ordered Hf0.75Ti0.25Se2 [P1, triclinic] by HSE06 hybrid DFT (remark: doubtful: it includes the strain energy of another functional's geometry) => energy of mixing from HfSe2 and TiSe2 in the P21/c structure 9.519 meV/atom